First-principles data

| formula | symmetry | theory | calculated electronic band gap [eV] |
|---|---|---|---|
| In2TeO6 | P42/mnm | HSE06 hybrid DFT | 2.56 |